monoclinic zirconium oxide [P2_1/c, #14], Si_Zr–Ta_Zr | PBE0 | binding energy of the complex (Si_Zr^• + Ta_Zr^• -> (Si_Zr–Ta_Zr)^••, energy released on pairing): 0.12 eV | binding energy of the complex (Si_Zr^× + Ta_Zr^• -> (Si_Zr–Ta_Zr)^•, energy released on pairing): 0.33 eV | binding energy of the complex (Si_Zr′ + Ta_Zr^× -> (Si_Zr–Ta_Zr)′, energy released on pairing): 0.23 eV